{"compound": "trigonal CsSnBiAs2", "space_group": "P3m1, #156", "method": "r2SCAN+rVV10", "ΔEf [eV atom⁻¹]": -0.32}
{"compound": "cubic LuRh3C", "space_group": "Pm-3m, #221", "method": "r²SCAN", "ΔEf [eV atom⁻¹]": -0.58}
{"compound": "orthorhombic Nb5B8Cl2", "space_group": "Immm, #71", "method": "r2SCAN+rVV10", "ΔEf [eV atom⁻¹]": -0.90}
{"compound": "rhombohedral sodium indate", "space_group": "R-3m, #166", "method": "r2SCAN+rVV10", "ΔEf [eV atom⁻¹]": -1.93}
{"compound": "monoclinic CsSbO2", "space_group": "C2/c, #15", "method": "HSE", "ΔEf [eV atom⁻¹]": -1.48}
{"compound": "Ca7Zn4Ga4", "space_group": "Immm", "method": "r2SCAN+rVV10", "ΔEf [eV atom⁻¹]": -0.40}
{"compound": "NaLaRhH6", "space_group": "P42/mmc", "method": "r2SCAN+rVV10", "ΔEf [eV atom⁻¹]": -0.54}
{"compound": "AgLaOTe", "space_group": "P4/nmm", "method": "GGA-PBE", "ΔEf [eV atom⁻¹]": -1.90}